| compound | space group | system | method | remark | result |
|---|---|---|---|---|---|
| orthorhombic Al2TaHf | Cmmm, #65 | - | MS1 | - | E_form -0.28 eV atom⁻¹ |
| orthorhombic TiGeO4 | Cmmm, #65 | -0.75% [001] uniaxial strain | GGA-PBEsol | without LO-TO splitting | highest phonon wavenumber at q = 0 (without LO–TO splitting) 810 cm^-1 |
| Ruddlesden-Popper Sr2TiO4 | I4/mmm | +0.5% biaxial strain in the (110) plane | r²SCAN | - | εzz (z normal to the (110) plane) -0.314 % |
| tetragonal RuCaO4 | I41/a, #88 | (001) plane strained biaxially by -1% | GGA-PBEsol | - | volume 12.5 Å^3/atom |
| monoclinic Cu2NaK3As2 | Pm, #6 | - | PET-OMat-S (machine-learned potential) | - | Voigt–Reuss–Hill shear modulus 10.56 GPa; aggregate Young's modulus Y (VRH) 27.01 GPa; frequency of the highest optical mode at Γ in the computed cell 268.9 cm^-1; Na2CuAs–K2CuAs mixing energy (Cmcm endmembers as reference) 14.84 meV per atom; Poisson's ratio νH in the Hill approximation 0.279; vL (polycrystal) 3.272 km s⁻¹ |
| hexagonal CuNiLaSi | P63mc, #186 | - | GGA-PBEsol | without LO-TO splitting | highest phonon wavenumber at q = 0 (without LO–TO splitting) 357 cm^-1 |
| tetragonal Ni2PdW | I-4m2, #119 | - | GGA-PBEsol | without LO-TO splitting | highest phonon wavenumber at q = 0 (without LO–TO splitting) 271 cm^-1 |
| tetragonal Bi4Pt4Ti2Hf | I-42m, #121 | - | DFT-LDA | doubtful: it includes the strain energy of another functional's geometry | E_form -0.53 eV atom⁻¹ |